Simulation summary

We ran PBEsol on r2SCAN geometries on gallium diffusing by the vacancy mechanism in rhodium aluminide (Pm3̄m, cubic) (on Al's site, paired with a vacancy of Al) (remark: not checked against measurements; activation energies built on it missed their lab check) and found that its Em (3D) is 2.14 eV and its maximum saddle-point energy of the dopant-moving jumps, with the lowest dopant–vacancy pair as zero is 1.79 eV.